First-principles data

formula; space group; case; functional; defect formation enthalpy ΔHf [eV]
CoNi3Ge4; Pm; neutral Co vacancy, 32-atom cell, from the pure elements; r2SCAN meta-GGA; 0.90